{"compound": "hydrogen interstitial (H_i) in low-density amorphous InGaZnO₄, density 5.24 g/cc", "system": "Fermi level at the conduction band minimum, against ½H2", "method": "HSE06", "remark": "a learned potential made the glass; not checked against measurements; some of its traps are shallow in r2SCAN, and may ionise in a larger cell", "standard deviation over sites of the formation energy (charge -1) [eV]": 0.43}
{"compound": "(Al, Cl) co-doped rutile TiO₂ with 1 Al replacing Ti and 1 Cl replacing O in 8 formula units", "system": "lowest arrangement found, stress-free, space group Cm", "method": "DD-PBE0 on r2SCAN+rVV10 geometries", "remark": "not checked against measurements", "computed band gap [eV]": 3.5}